Crystal; Space group; Theory; B quadrupolar coupling magnitude [MHz]; Highest NQR transition frequency for B [MHz]; Principal component of the electric field gradient at the sulfur site [×10²¹ V/m²]; Sulfur electric field gradient (EFG) asymmetry parameter; S quadrupolar coupling magnitude [MHz]; Highest NQR transition frequency for S [MHz]
Zr2BS; P63/mmc; r2SCAN; 0.153; 0.076; 1.10; 0.00; 1.85; 0.924